[WC] K2Ca2AsP [P-4m2]: average electron effective mass = 0.22 m₀
[r2SCAN meta-GGA] RbZnP [#187]: average electron effective mass = 0.18 m₀
[r2SCAN meta-GGA] B2Al2NAs3 [#5]: average electron effective mass = 0.26 m₀
[r2SCAN+rVV10] SnZrSiGeO7 [#1]: average electron effective mass = 1.47 m₀
[TM] YRhTe [#216]: average electron effective mass = 0.26 m₀
[HLE16] ordered BeZnTe1.5Se0.5 [#5] (remark: doubtful): average electron effective mass = 0.34 m₀
[DFT (PBEsol)] ordered LiBr0.25Cl0.75 [#38]: average electron effective mass = 0.49 m₀
[r2SCAN meta-GGA] NbRhPb [F-43m]: average electron effective mass = 0.23 m₀
[DFT (PBEsol)] ordered In0.5Ga0.5Se0.75S0.25 [#6] (remark: doubtful: the gap is so narrow that the bands may be inverted): average electron effective mass = 0.32 m₀
[SCAN+rVV10] ordered K2Si0.5Ge0.5P2 [#23]: average electron effective mass = 1.00 m₀
[DFT (PBEsol)] LiCd2AlSe4 [I-4]: average electron effective mass = 0.16 m₀
[mBJ] HgCN2 [R-3m]: average electron effective mass = 0.56 m₀
[r2SCAN+SOC] NaScCdCl6 [#143]: average electron effective mass = 2.11 m₀
[OFR2] ordered Mg0.4Cd0.2Zn0.4S [#119]: average electron effective mass = 0.22 m₀
[r2SCAN meta-GGA] SnPbTi2O6 [I4mm] (remark: doubtful): average electron effective mass = 1.05 m₀
[DFT (PBEsol)] LiOsCl6 [P-1] (remark: doubtful: the gap is so narrow that the bands may be inverted): average electron effective mass = 1.24 m₀
[DFT-LDA] Sc2TeSeH2 [#187]: average electron effective mass = 0.16 m₀
[DFT-LDA] Li5GaO4 [P2/m]: average electron effective mass = 0.54 m₀
[r2SCAN meta-GGA] ordered In0.2Ga0.6Al0.2P [#8] (remark: doubtful): average electron effective mass = 0.38 m₀
[r2SCAN meta-GGA] BaLaAuTe3 [#11] (remark: doubtful: this method may have relaxed the cell to another structure than the given one): average electron effective mass = 0.46 m₀
[DFT (PBEsol)] ordered AgGa0.5Al0.5S2 [#82]: average electron effective mass = 0.18 m₀
[r2SCAN+rVV10] CsHSe [I4mm]: average electron effective mass = 0.41 m₀
[r2SCAN+D3(BJ)] ordered LaSBr0.5I0.5 [#25] (remark: doubtful: it relaxed to a cell whose proportions differ from the given one's by over 8%): average electron effective mass = 2.33 m₀
[DFT (PBEsol)] CsAlSbH [#160] (remark: doubtful: two programs disagree under PBEsol): average electron effective mass = 0.30 m₀